formula	symmetry	theory	remark	electronic thermal conductivity from the Wiedemann–Franz law at 300 K [W/mK]	K/G	longitudinal sound velocity v$_{L}$ [km/s]	v$_{t}$ [km/s]	average sound velocity [km/s]	T$_{Debye}$ [K]	glass limit of κ$_{lat}$ [W/mK]
Sc2Sb	P4/nmm	r²SCAN	metallic, and in good metals electrons carry most of the heat	16	1.64	5.26	3.05	3.39	353	0.78
ScZrN2	P4/mmm	r²SCAN	metallic, and in good metals electrons carry most of the heat	69	1.35	9.09	5.55	6.13	804	2.2